First-principles data

At the r²SCAN level, TaTcTi (space group P4mm) shows a net spin moment of 0.0 Bohr magnetons per atom. At the r²SCAN+rVV10 level, AsMnRh (space group P-62m) shows a net spin moment of 0.0 Bohr magnetons per atom.